DFT results

Rb3KSn2I12 (P1) by MACE-MPA-0 (machine-learned potential) -> mean atomic volume 46.0 Å³/atom
SnGe3S2Te2 (Cm, no. 8) by DFT-PBEsol -> mean atomic volume 24.1 Å³/atom
Ru2TaVO8 (Imm2, no. 44) by DFT-r2SCAN -> mean atomic volume 10.5 Å³/atom
K2MnReF12 (R-3m, no. 166) by SevenNet-0 (machine-learned potential) -> mean atomic volume 15.6 Å³/atom
Fe4PtNi3 (R3m, no. 160) by PET-OMat-S (machine-learned potential) -> mean atomic volume 11.8 Å³/atom
WNi3Zn2 (P4/mmm, no. 123) by PET-MAD-S 1.6 (machine-learned potential) -> mean atomic volume 12.0 Å³/atom
Cu2PdCo4Pt (P4/mmm, no. 123) by EAM (force field) (remark: doubtful: it relaxed to a cell whose proportions differ from the given one's by over 8%) -> mean atomic volume 12.1 Å³/atom
Ti3Ni3PtBi4 (Cm, no. 8) by DFT-PBEsol -> mean atomic volume 20.0 Å³/atom
Ru2Rh2Co5 (Imm2, no. 44) by DFT-PBEsol -> mean atomic volume 11.7 Å³/atom
NaRuF6 (C2, no. 5) by DFT-PBEsol -> mean atomic volume 14.7 Å³/atom
SrCF (C2/m, no. 12) by SevenNet-0 (machine-learned potential) -> mean atomic volume 18.4 Å³/atom
CsGaH2 (P2_1/m, no. 11) by DFT-r2SCAN -> mean atomic volume 22.6 Å³/atom
BeZn3S4 (P-43m, no. 215) by DFT-PBEsol -> mean atomic volume 17.8 Å³/atom
BaPbCu2Te4 (Imma) by DFT-PBEsol -> mean atomic volume 28.7 Å³/atom
YHfNi2Al4 (Amm2, no. 38) by DFT-r2SCAN -> mean atomic volume 16.3 Å³/atom
In5N3P2 (R3m) by PET-OMat-S (machine-learned potential) -> mean atomic volume 19.9 Å³/atom
Sr2ScO3F (P4/nmm) by DFT-r2SCAN -> mean atomic volume 15.0 Å³/atom
Pd4MgAl3 (Im-3m) by EAM (force field) -> mean atomic volume 16.6 Å³/atom
BaSrCoVO6 (F-43m, no. 216) by DFT-r2SCAN -> mean atomic volume 11.4 Å³/atom
Pt3B2 (R-3c, no. 167) by PET-OMAD-S (machine-learned potential) -> mean atomic volume 12.1 Å³/atom
CsTl3Cd2Ti2O8 (P-4) by DFT-r2SCAN -> mean atomic volume 18.6 Å³/atom
CaNiAgGe (P4/nmm) by DFT-r2SCAN -> mean atomic volume 19.7 Å³/atom
Sr3CaSe4 (Pm-3m, no. 221) by DFT-r2SCAN -> mean atomic volume 29.8 Å³/atom
Sr4Ag (Fdd2, no. 43) by PET-OMat-S (machine-learned potential) -> mean atomic volume 49.1 Å³/atom